PBE0-D3(BJ)//ωB97X-D3(BJ) predicts that the gas-phase reaction MoOF4 + Si(OH)2(OSiH3)2 → Mo(OSi(OH)(OSiH3)2)(OH)F4 (second reactant: a molecular model of a geminal silanol; surface modeled: silica) (remark: not checked against measurements) has an activation enthalpy at 298 K (from separated reactants, singlet path) of 78.4 kJ/mol.

r²SCAN-D4//PBE0-D3(BJ) gives the gas-phase reaction Mg(OiPr)2 → MgH(OiPr) + Me2CO (remark: not checked against measurements; the saddle lies below the separated products) an activation enthalpy at 298 K (one step) of 103.1 kJ/mol.

rev-vdW-DF2//PBE0-D3(BJ) gives the gas-phase reaction Ta(N(CH3)2)5 → TaH(N(CH3)2)4 + CH3NCH2 (remark: the same calculation in ωB97M-V missed its lab check on main-group barriers; the saddle lies below the separated products) an activation enthalpy at 298 K (one step) of 145.3 kJ/mol.

CCSD(T)//ωB97X-D3(BJ) predicts that the homogeneous gas reaction in which IrCl(CO)3 oxidatively adds HCl to afford IrHCl2(CO)3 (remark: the same calculation in ωB97M-V missed its lab check on activation energies; its basis overbinds saddles with such heavy atoms, so the barrier is probably too low) has an activation enthalpy at 298 K (from separated reactants, singlet path) of 84.8 kJ/mol.

CCSD(T)//PBE0-D3(BJ) predicts that the gas-phase reaction ZrCl3(OiPr) → ZrCl3(OH) + propene (remark: not checked against measurements) has an activation enthalpy at 298 K (one step) of 230.0 kJ/mol.

r²SCAN-D4//ωB97X-D3(BJ) predicts that the bimolecular gas-phase insertion step SiF2 + SiH3N(CH3)2 → CH3N(CH3)SiH2SiHF2 (remark: the same calculation in ωB97M-V missed its lab check on activation energies) has an activation enthalpy at 298 K (from separated reactants, singlet path) of 34.8 kJ/mol.

PBE0-D3(BJ)//ωB97X-D3(BJ) predicts that the gas-phase reaction HfI4 + cyclo[CH2SiH2CH2SiH2] → Hf(CH2SiH2CH2SiH2I)I3 (second reactant: a molecular model of a carbosilane ring of two Si; surface modeled: a low-k organosilicate) (remark: not checked against measurements; another of the model's groups binds in the highest saddle, which may lie too low) has an activation enthalpy at 298 K (from separated reactants, singlet path) of 75.2 kJ/mol.

PBE0-D3(BJ)//ωB97X-D3(BJ) gives the gas-phase protolysis SiBr4 + CH3OH → SiBr3OCH3 + HBr (remark: the same calculation in ωB97M-V missed its lab check on activation energies) an activation enthalpy at 298 K (from separated reactants, singlet path) of 55.0 kJ/mol.

ωB97M-V//PBE0-D3(BJ) gives the gas-phase reaction Al(CH3CH(CH2)CH3)2(acac) → Al(CH3C(O)CHC(CH2)O)(CH3CH(CH2)CH3) + CH3CH(CH3)CH3 (acac: acetylacetonate) (remark: this method missed its lab check on main-group barriers) an activation enthalpy at 298 K (one step) of 222.4 kJ/mol.

ωB97M(2)//PBE0-D3(BJ) gives the gas-phase reaction GeCl3(StBu) → GeCl3(SH) + Me2C=CH2 (remark: not checked against measurements) an activation enthalpy at 298 K (one step) of 186.8 kJ/mol.

PW6B95-D3(BJ)//ωB97X-D3(BJ) gives the gas-phase silylation Pt(MeCp)(CH3)3 + SiH4 → Pt(SiH3)(CH3)3 + MeCpH (MeCpH: 1-methylcyclopentadiene) (remark: not checked against measurements) an activation enthalpy at 298 K (from separated reactants, singlet path) of 136.1 kJ/mol.

ωB97M(2)//PBE0-D3(BJ) predicts that the gas-phase reaction Ir(MeCp)(chd) + HF → IrF(chd) + MeCpH (chd: 1,3-cyclohexadiene) (remark: not checked against measurements; the saddle lies below the separated products; the barrier from the reactants' complex may be much higher) has an activation enthalpy at 298 K (one step, from separated reactants) of 145.6 kJ/mol.

ωB97M-V//ωB97X-D3(BJ) gives the gas-phase ligand exchange Al(CH3)2Cl + Si2H6 → AlH(CH3)Cl + CH3SiH2SiH3 (remark: not checked against measurements) an activation enthalpy at 298 K (from separated reactants, singlet path) of 94.7 kJ/mol.

PBE0-D3(BJ) gives the gas-phase reaction Al(CH3CH(CH2)CH3)2(hfac) → Al(CH3CH(CH2)CH3)(hfac)(CH3) + CH3CHCH2 (hfac: hexafluoroacetylacetonate) (remark: the same calculation in ωB97M-V missed its lab check on main-group barriers) an activation enthalpy at 298 K (one step) of 221.1 kJ/mol and an activation entropy at 298 K and 1 bar (one step) of 0 J/(mol K).

PW6B95-D3(BJ)//ωB97X-D3(BJ) gives the gas-phase abstraction Rh(C2H4)2(acac) + H → Rh(CH3C(O)CHC(CH2)O)(C2H4)2 + H2 (acac: acetylacetonate) (remark: the same calculation in ωB97M-V missed its lab check on activation energies) an activation enthalpy at 298 K (from separated reactants, doublet path) of 18.8 kJ/mol.

PBE0-D3(BJ)//ωB97X-D3(BJ) predicts that the gas-phase reaction MoF6 + C6H5OH → Mo(OC6H5)F5 + HF (second reactant: a molecular model of a phenolic hydroxyl; surface modeled: an oxidised carbon mask, or a resist) (remark: not checked against measurements) has an activation enthalpy at 298 K (from separated reactants, singlet path) of 50.5 kJ/mol.